Computed values

DFT (r2SCAN) run on half-Heusler HfCoAs, (110)-oriented surface (remark: on (110), next to As, Co and Hf) finished: dissociative chemisorption energy of N2 with fragments on neighbouring sites at the r²SCAN level = -1.48 eV